Simulation summary

At the r2SCAN meta-GGA level, monoclinic yttrium lutetium oxide (YLuO₄) (space group C2/m, #12) shows a highest Γ-point phonon frequency of the simulation cell of 920.4 cm^-1 and a formation energy referenced to the C2/m phases of YO₂ and LuO₂ of 2.399 meV per atom.

According to MACE-MPA-0 (machine-learned potential), orthorhombic lanthanum iron molybdenum carbide (La₂Fe₃MoC₄) (space group C222, #21) has a highest Γ-point phonon frequency of the simulation cell of 565.0 cm^-1 and a formation energy referenced to the I4/mmm phases of LaFe₂C₂ and LaMo₂C₂ of 64.77 meV per atom.

At the r2SCAN meta-GGA level, Cs2KMoBr4F2 (space group I4/mmm) shows a highest Γ-point phonon frequency of the simulation cell of 488.5 cm^-1.

According to GGA-PBEsol, CaInAlCl4F2 (space group C2) has a highest Γ-point phonon frequency of the simulation cell of 642.6 cm^-1 and a formation energy referenced to the P312 phases of CaInAlF₆ and CaInAlCl₆ of -13.14 meV per atom.

According to MACE-MPA-0 (machine-learned potential), trigonal mercury bismuth antimonide (Hg₄BiSb₇) (space group P3m1, #156) has a highest Γ-point phonon frequency of the simulation cell of 126.3 cm^-1.

At the PET-MAD-S 1.6 (machine-learned potential) level, tetragonal scandium zirconium zinc carbide (Sc₂ZrZnC) (space group P4/mmm, #123) shows a highest Γ-point phonon frequency of the simulation cell of 563.3 cm^-1.

According to HSE06 hybrid DFT, orthorhombic indium gallium arsenide (In₃GaAs₄) (space group Pmm2, #25) has a highest Γ-point phonon frequency of the simulation cell of 247.7 cm^-1.

At the r2SCAN meta-GGA level, Cd2Sn2As2PSb (space group C2) shows a highest Γ-point phonon frequency of the simulation cell of 315.7 cm^-1 and a formation energy referenced to the C2 phases of Cd₂Sn₂As₃Sb and Cd₂Sn₂P₃Sb of -2.757 meV per atom.

According to PET-OMAD-S (machine-learned potential), monoclinic TiV₂C₂N (space group C2, #5) has a highest Γ-point phonon frequency of the simulation cell of 709.5 cm^-1 and a formation energy referenced to the Immm phases of Ti₃C₂N and V₃C₂N of 11.40 meV per atom.

According to r2SCAN meta-GGA, tetragonal Au₂CdSiTe₄ (space group I4̄2m, #121) has a highest Γ-point phonon frequency of the simulation cell of 329.7 cm^-1.

At the GGA-PBEsol level, cubic FeGe (iron germanide) (space group Pm3̄m, #221) shows a highest Γ-point phonon frequency of the simulation cell of 299.3 cm^-1.

At the r2SCAN meta-GGA level, tetragonal copper indium gallium selenide (Cu₂InGaSe₄) (space group I4̄, #82) shows a highest Γ-point phonon frequency of the simulation cell of 308.9 cm^-1 and a formation energy referenced to the I4̄2m phases of CuInSe₂ and CuGaSe₂ of -4.846 meV per atom.

At the r2SCAN meta-GGA level, tetragonal cesium calcium zinc arsenide (Cs₂CaZnAs₂) (space group P4̄m2, #115) shows a highest Γ-point phonon frequency of the simulation cell of 252.3 cm^-1.

According to r2SCAN+D4, cubic Be₄SeO₃ (space group P4̄3m, #215) has a highest Γ-point phonon frequency of the simulation cell of 967.9 cm^-1.

At the r2SCAN meta-GGA level, InGaN2 (space group P-4m2) shows a highest Γ-point phonon frequency of the simulation cell of 627.7 cm^-1 and a formation energy referenced to the F4̄3m phases of GaN and InN of 51.47 meV per atom.

According to HSE06 hybrid DFT, monoclinic In₃Ga₂P₄Sb (space group Cm, #8) has a highest Γ-point phonon frequency of the simulation cell of 359.9 cm^-1 and a formation energy referenced to the Cm phases of In₅P₄Sb and Ga₅P₄Sb of 2.376 meV per atom.